gas-phase protolysis Rh(C2H4)2(acac) + CH3OH → Rh(C2H4)2(CH3O) + Hacac, Hacac: acetylacetone (enol), acac: acetylacetonate by ωB97X-D3(BJ) => Rh-O distance (new bond in the first product) 1.95 Å, Rh-O Mayer bond order (new bond in the first product) 0.64, Hirshfeld charge on the Rh in the first product 0.36 e, H-O distance (new bond in the second product) 1.01 Å, H-O Mayer bond order (new bond in the second product) 0.86
aqueous cleavage of the Si-Si bond of Si(OH)-Si under the dimer of a nine-atom cage cut from Si(100) and capped with H (a cluster model of silicon) by F⁻, explicit solvation by 3 further H2O, 1 mol dm⁻³ etchant, by an associative mechanism by LC-ωPBE-D3(BJ)/SMD//B3LYP-D4 (remark: this method missed its lab check) => Gibbs energy of the product complex relative to the separated reactants (25 °C) -36.6 kJ/mol
single gas-phase pair of neutral Ir and Hg atoms, lowest-energy electronic solution found, vs. two non-interacting atoms by scalar-relativistic LDA (remark: not checked against measurements) => interaction energy (0.45 Å apart) 8045.9 eV, interaction energy (0.5 Å apart) 5577.0 eV, interaction energy (0.6 Å apart) 2881.4 eV, interaction energy (0.7 Å apart) 1604.7 eV, interaction energy (0.8 Å apart) 932.1 eV, interaction energy (0.9 Å apart) 559.0 eV
La_Hf at the 180° domain wall on (100) in polar orthorhombic HfO2 (space group Pca2_1), with the tetragonal pattern reversed and the polar layers in register, charge -1, defect at (0, 0, 0) of the non-polar parent's cell, one defect per 51 Å² of wall, wall moving with oxygen crossing the cation plane by PBEsol on r2SCAN+rVV10 geometries (remark: not checked against measurements; uncorrected for its images' field, which can attract the wall) => barrier for the wall to step through the defect (easier direction) 0.045 eV, barrier for the wall to step through the defect (harder direction) 0.297 eV, highest overall climb for the wall to pass the defect (easier direction) 0.510 eV, highest overall climb for the wall to pass the defect (harder direction) 0.550 eV
wurtzite-type AlN containing Zr at 6.25% of cation sites and charge-balancing cation vacancies at 2.08% of cation sites, (0001) film, 0% epitaxial strain, one Al44Zr3N48 SQS supercell by r²SCAN (remark: not checked against measurements) => lattice constant a 3.153 Å, lattice constant c 4.965 Å
the gas-phase reaction ZnH(OiPr) → Zn + iPrOH by ωB97M(2)//PBE0-D3(BJ) (remark: not checked against measurements) => activation enthalpy at 298 K (one step) 271.3 kJ/mol
pristine C54 TiSi2(001), C atom (bonded to 3 H and Ga) of intact adsorbed GaMe3, surface coverage 0.64 nm⁻² by r2SCAN ΔSCF on r2SCAN+rVV10 geometries (remark: not checked against measurements; the thin slab distorts; the surface is metastable, as it has a lower form; at best metastable, as a reacted form is lower) => core-level C 1s binding-energy shift (relative to C bonded to 3 H and Ga in gaseous GaMe3, after adding the adsorbate-free surface's work function) -2.27 eV, initial-state part of the C 1s shift (relative to C bonded to 3 H and Ga in gaseous GaMe3, after adding the adsorbate-free surface's work function) -0.09 eV, final-state (screening) part of the C 1s shift (relative to C bonded to 3 H and Ga in gaseous GaMe3, after adding the adsorbate-free surface's work function) -2.18 eV
single gas-phase pair of neutral Sc and Tc atoms, lowest-energy spin-unrestricted solution found by scalar-relativistic MP2 (remark: unlike r2SCAN's) => net number of unpaired spins (0.4 Å apart) 2, net number of unpaired spins (1.6 Å apart) 0.00, net number of unpaired spins (2 Å apart) 0.00
β-ZrF4(100) decorated with a single ZrF4 unit, reaction Zr(CH3)* + F* + Al(CH3)3(g) → Zr(CH3)2* + AlF(CH3)2(g) at the added Zr atom (originally bonded to 6 F), in-plane supercell area: 1.54 nm2 by rev-vdW-DF2//r2SCAN+rVV10 (remark: not checked against measurements) => reaction energy of the ligand's uptake 0.40 eV
Si(110) with a full monolayer of H in on-top sites, band of the antisymmetric Hf-Cl stretch of Cl bonded to Hf (2 modes per cell) at the reacting site after the step Si-H* + HfCl4 → Si-HfCl3* + HCl, slab model with a cell area of 1.3 nm² by GGA-PBEsol (remark: the product may have lower forms) => mean length of the stretching bonds 2.295 Å
Li-site Nb at the (11-20) 180° domain boundary in R3c LiNbO3, on the Y wall with the defect in charge state +4 at (0.25, 0.25, 0.25) of the paraelectric parent's rhombohedral cell, one defect every 82 Å² of wall by PBEsol on r2SCAN+rVV10 geometries (remark: not checked against measurements; uncorrected for its images' field, which can attract the wall) => size of its energy difference between the two domains 0.003 eV
surface decomposition of SiH3Cl* to SiH2Cl* + H* on the Si termination of NiSi2(111) by harmonic transition-state theory on RPBE//rev-vdW-DF2 => log10 of the backward rate constant in s⁻¹ (300 °C, per site at unit coverages) 2.0, log10 of the reaction probability per collision from the gas (300 °C) -9.8